Simulation summary

Within hybrid DFT (HSE06), Zn vacancy in HgZnTe2 (space group P-4m2) (remark: further charges may be stable) is found to have a (0/−2) thermodynamic transition level above the valence band edge of 0.23 eV and a (0/−2) thermodynamic transition level below the conduction band edge of 0.74 eV.
Within r²SCAN with HSE06 band edges, an As-for-Ge substitution in K₂GeI₆O₁₈ (space group No. 148) (reservoirs: phases into which the host would decompose) is found to have a charge-state +1 formation energy (EF at the VB maximum) of -1.37 eV, a charge-state 0 formation energy (EF at the VB maximum) of 1.98 eV and a charge-state -1 formation energy (EF at the VB maximum) of 4.60 eV.
A N-for-O substitution in CsK₂HoP₂O₈ (space group No. 164) (6i site at (0.18, 0.82, 0.66)) was studied in r²SCAN with HSE06 band edges, where its full width at half maximum of the emission band at room temperature for electron capture at charge 0 equals 0.78 eV.
Within DFT (r2SCAN), the (10-10) surface of LaTiGe3 (space group P63/mmc) (ending in Ge over La) is found to have an outward relaxation of surface Ge atoms relative to the slab center of 0.01 Å.
Within hybrid DFT (HSE06), K₂InCl₅·H₂O(100) surface (space group No. 62) (Cl-terminated, with O beneath, from the bulk band edges) is found to have a CBM depth below vacuum of 3.44 eV.
Within r²SCAN with HSE06 band edges, P on Si's site in Cu2CdSiSe3S (space group Cm) is found to have a zero-phonon line for hole capture in charge state 0 of 1.24 eV, a reorganization energy for hole capture by the q = 0 defect of 0.29 eV, a mean phonon energy ħω for hole capture at q = 0 of 22 meV, a Huang–Rhys factor (lower bound) for hole capture in the 0 charge state of 13.5, a classical NMP hole-capture barrier (initial charge state 0) of 0.78 eV and a vertical emission energy for radiative hole capture by the 0 state of 0.95 eV.
Antisite Sn on the Te sublattice in SnTe (space group No. 62) was studied in r²SCAN+rVV10 with HSE06 band edges, where its (0/−1) thermodynamic transition level above the valence band edge equals 0.25 eV, its (0/−1) thermodynamic transition level below the conduction band edge equals 0.22 eV, its (−1/−2) thermodynamic transition level above the valence band edge equals 0.35 eV and its (−1/−2) thermodynamic transition level below the conduction band edge equals 0.12 eV.
Within hybrid DFT (HSE06), a Cr-for-Zn substitution in Zn₂Si₂AsP₃ (space group No. 5) is found to have a (+1/0) thermodynamic transition level above the valence band edge of 0.26 eV, a (+1/0) thermodynamic transition level below the conduction band edge of 1.64 eV, a (0/−1) thermodynamic transition level above the valence band edge of 1.39 eV and a (0/−1) thermodynamic transition level below the conduction band edge of 0.51 eV.